## Co4Mn2GaSi in P4/mmm, no. 123, superlattice with a 1 + 1 repeat
r2SCAN results
density of states within about 0.4 eV of the Fermi energy: 0.448 states/eV per atom
near-E_F spin polarization: 49.91 %
maximum site-projected spin moment: 3.188 μB

## Rb2AgAuC4 in Pmmm, 1 + 1 superlattice
HSE06 results
hole effective mass (harmonic mean over directions): 0.774 m₀